DFT results

HSE06 hybrid DFT run on CoAgCu (space group No. 12), (110) face, 10.1 Å film (remark: doubtful: the cells may be in different spin or electronic states, so their differences needn't come from the stated change) finished: maximum local spin moment = 2.065 μ_B
DFT-LDA run on MnNiSn (space group No. 216), (110) face, 10.2 Å film finished: net spin moment = 1.31 μB/atom
HSE06 hybrid DFT run on Hf2ZnIn (space group No. 123), (110) face, 4.3 Å film finished: D(E) averaged from about 0.2 eV below to about 0.2 eV above EF = 1.050 states/eV per atom
r2SCAN meta-GGA run on Ru2CoAl2 (space group I4/mmm), (001) surface, 21.1 Å film finished: WF = 3.27 eV
HSE06 hybrid DFT run on Mg3Ag2Ga9 (space group No. 12), (100) face, 12.0 Å film finished: calculated band gap = 0.00 eV
GGA-PBEsol run on Sc2CoSi2 (space group No. 127) (remark: without LO-TO splitting) finished: highest-frequency Γ mode without LO–TO splitting = 432 cm^-1
GGA-PBEsol run on In (space group No. 139), substitutional vanadium, 1 in 32 (remark: doubtful) finished: substitutional energy = 1.48 eV
r2SCAN meta-GGA run on HfZr2TiN2 (space group Amm2), (010) surface, 7.6 Å film finished: D(E) averaged from about 0.2 eV below to about 0.2 eV above EF = 0.729 states/eV per atom
HISS run on FeSb2O6 (space group No. 136) finished: maximum local spin moment = 3.602 μ_B
GGA-PBEsol run on NbVSb4 (space group No. 8), (010) face, 7.2 Å film finished: WF = 4.46 eV
r2SCAN meta-GGA run on Ge6SSe3Te2 (space group No. 1), neutral vacant Te site (site 1 of 2), 36-atom cell finished: calculated widest gap in the density of states around EF = 0.202 eV, calculated energy gap between occupied and unoccupied states = 0.202 eV
r2SCAN meta-GGA run on WRuCuNi (space group No. 47) finished: D_calc = 13.19 g/cm^3, mean distance to the closest neighbouring atom = 2.562 Å, average distance d_avg from Ni to the 12 nearest atoms = 2.631 Å, average distance d_avg from Cu to the 12 nearest atoms = 2.631 Å